DFT results

According to DFT-PBEsol, the copper (110) surface (5.0 Å film) has a workfunction of 4.56 eV. As measured, the (110) surface of Cu (Fm-3m) has a work function of 4.48 eV (fcc, single crystal, (110) face, photoemission).
According to DFT (LDA), the titanium monoaluminide (100) surface in P4/nmm (9.8 Å film) has a workfunction of 3.70 eV.
At the WC level, As_Te (3-fold site) in a sheet of GeIn2Te4 (1 in 16) shows a workfunction of 5.16 eV.
At the DFT-PBEsol level, the MnCoSi (100) surface in Pnma (5.6 Å film) shows a workfunction of 4.09 eV.
At the optB88-vdW level, the AuGa (001) surface in Pnma (9.7 Å film) shows a workfunction of 4.54 eV.
According to DFT (LDA), a 2D sheet of tantalum(IV) telluride in P63/mmc (4 layers) (remark: doubtful) has a workfunction of 5.28 eV.
At the DFT-PBEsol level, the (010) surface of PdNiSi2 in P21/m (6.8 Å film) shows a workfunction of 4.72 eV.
At the DFT (LDA) level, the ZrTiN2 (10-10) surface in R-3m (5.3 Å film) shows a workfunction of 4.04 eV.
At the DFT-PBEsol level, the TaNbAsP (010) surface in Pc (9.6 Å film) shows a workfunction of 4.23 eV.
At the WC level, the (100) surface of AgInSe2 in P4/nmm (3.9 Å film) shows a workfunction of 4.32 eV.
According to DFT-PBEsol, the PtNi6 (100) surface in C2/m (5.0 Å film) has a workfunction of 4.73 eV.
At the DFT (r2SCAN) level, the ScAuGe (11-20) surface in P63mc (6.5 Å film) shows a workfunction of 4.38 eV.